First-principles data

gaseous Be(OH), name: hydroxoberyllium / binary-encounter-Bethe (BEB) theory on G0W0 levels//ωB97X-D3(BJ) (remark: not checked against measurements) / total ionisation cross section σ_ion for 70 eV electrons: 4.12 Å² / total ionisation cross section σ_ion for 100 eV electrons: 3.98 Å² / total ionisation cross section σ_ion for 200 eV electrons: 3.17 Å² / total ionisation cross section σ_ion for 500 eV electrons: 1.89 Å² / total ionisation cross section σ_ion for 1000 eV electrons: 1.16 Å²
amorphous SiO2 surface model (OH coverage = 4.1 nm⁻²), band of the bend of OH bonded to Si (one mode per cell) at the reacting site before the step O-H* + (O)2MoCl3* → (O)3MoCl2* + HCl (earlier: MoCl5 binds at O-H and loses Cl as HCl, then the grafted group loses Cl as HCl to another O-H), 1.5 nm² surface cell / r²SCAN+rVV10 (remark: such values missed their lab check in r2SCAN+rVV10; one small patch, and a learned potential made the glass; noisy force constants) / harmonic wavenumber: 1038 cm⁻¹
adsorbed CH3CH(CH3)NH on Al-terminated Ni2Al3(10-11) / rev-vdW-DF2 / nearest surface Al distance from adsorbate N: 2.02 Å / d_C–C of the adsorbed species: 1.53 Å / C–N bond length in the adsorbate: 1.49 Å
IrSi in Pnma, interstitial Re / r2SCAN (remark: not checked against measurements) / heat of solution of Re from bulk rhenium: 2.99 eV
amorphous In-Zn oxide (In:Zn = 1:3), O atom (bonded to 4 Zn at 1.88 to 1.99 Å) (the lower in coupling of 2 such), defect-free, quenched sample 6 / LAK on r²SCAN geometries (remark: such values missed their lab check; a learned potential made the glass) / C_Q (e²qQ/h) of ¹⁷O: -1.42 MHz
the reaction WH2Cp2(g) + 4/17 (CH3)3CNH2(g) → W(s) + 62/17 CH3CCH(g) + 2/17 N2(g) / rev-vdW-DF2 (remark: this method missed its lab check, putting depositions too far uphill) / reaction energy (electronic): 5.04 eV / thermodynamic driving force as ΔG of reaction at 200 °C, each gas at 1 bar: 2.47 eV / thermodynamic driving force as ΔG of reaction at 300 °C, each gas at 1 bar: 1.96 eV / thermodynamic driving force as ΔG of reaction at 400 °C, each gas at 1 bar: 1.45 eV
atomic bromine adsorbed on the Si-terminated (112) surface of tetragonal WSi2 with 14.5 preadsorbed silicon atoms per nm², supercell area of 1.24 nm² / rev-vdW-DF2 (remark: this method missed its lab check on clean surfaces; the search may have missed a lower arrangement of the layer) / ΔE_ads (negative for stable adsorption): -3.29 eV / ΔE_ads relative to the clean surface (positive = weaker adsorption): 0.00 eV
gallium zinc oxide (amorphous, 1 Ga per 1 Zn), O atom (bonded to 1 Ga and 2 Zn; 2.80 Å from the defect) at interstitial H (charge -1; as H on metal; nearest metals Ga at 1.6 Å, Zn at 2.2 Å, Ga at 2.5 Å, Zn at 2.9 Å and Zn at 3.0 Å) / r2SCAN (remark: not checked against measurements; a learned potential made the glass; usually not the lowest form at this charge; without the cell's charged background, about 0.2 eV higher per unit of positive charge; with the core hole its sign may differ) / initial-state O 1s core-level shift (CLS) from the mean O binding energy in the defect-free film: 0.02 eV / O 1s binding energy shift in the initial-state approximation, relative to the same atom without the defect: 0.03 eV
iridium in Fm-3m, cleavage fracture on a (111) plane decorated with As_Ir substitutional defects, As areal density 3.91 nm⁻², i.e. 1 per 4 in-plane primitive cells, uncharged cell, interlayer spacing 2.22 Å at the cut / r²SCAN+rVV10 on r²SCAN geometries (remark: the same calculation in r2SCAN missed its lab check) / change in relaxed ideal work of fracture per As atom (energy at the new surface minus that in the bulk, negative if embrittling): -1.86 eV / change in relaxed work of separation ΔW_sep/W_sep,0 relative to the pure crystal: -19.7 %
TiN(111) slab capped by a complete layer of NH in place of the next N plane, O atom (bonded to Ti of the surface) of adsorbed atomic O, coverage = 1.08/nm2 / RPBE ΔSCF on r²SCAN+rVV10 geometries (remark: not checked against measurements; an idealized termination; a bond of the surface opens) / work-function-corrected O 1s binding energy shift vs. O with 2 bonded H neighbours in H2O vapour (Φ of the adsorbate-free surface added): -8.47 eV
GaEt3 adsorbed on 4H-SiC(0001), with one H on each top Si atom, molecular adsorption, coverage 1.02 nm⁻² / r²SCAN+rVV10 (remark: not checked against measurements) / binding energy to the surface (negative if bound): -0.56 eV
decomposition of surface-bound MoCl4 to surface-bound MoCl3 and Cl on Mo(321) with 5.4 coadsorbed Si atoms per nm², supercell area of 1.11 nm² / harmonic transition-state theory on rev-vdW-DF2 (remark: this method missed its lab check on clean surfaces' barriers; may be too fast, as any rise to the separated fragments isn't counted) / log10 of the reactive uptake coefficient per gas-surface collision at T = 300 °C: 0.0
layered hexagonal ZnO alloyed with Na and Sc (8.33% and 8.33% of the cation sublattice, respectively), flat layers imposed, fully relaxed, single Zn40Na4Sc4O48 SQS / r2SCAN (remark: the same calculation in HSE06 missed its lab check) / calculated E_gap (counting any defect levels): 1.55 eV
rutile SnO2 in P42/mnm, N on O's site next to N on O's site, charge -1, spin 1/2, about Cs symmetry, nucleus: Sn with 1 N at 2.02 Å and 5 O at 2.08 to 2.10 Å, 4.18 Å from the atom with the most spin, mean of 2 alike / r²SCAN on HSE06 geometries (remark: the isotropic part lacks core polarization) / isotropic ¹¹⁹Sn hyperfine coupling constant A_iso: 64.5 MHz / ¹¹⁹Sn dipolar hyperfine coupling T (A∥ = a_iso + 2T): 0.99 MHz
hydroxylated anatase TiO2(001) surface (4.7 terminal OH/nm²), intact adsorbed SiF4, coverage = 0.78/nm2 / r²SCAN on r²SCAN+rVV10 geometries (remark: the real surface's full reconstruction is left out) / adsorbate-induced vacuum level shift relative to the adsorbate-free surface: 0.17 eV
h-boron nitride, Al_B–B_N center, at the measured lattice, charge +1, spin 1/2, about Cs symmetry, nucleus: B with 2 B at 1.59 to 1.60 Å, part of the defect and with the most spin / PBEsol on HSE06 geometries / a_iso(¹¹B): 189 MHz / axial part b of the boron-11 hyperfine tensor (where A∥ = a + 2b): 24.6 MHz / ¹¹B nuclear quadrupole coupling eQV_zz/h: -5.91 MHz / local spin population from Voronoi analysis: 0.441 electrons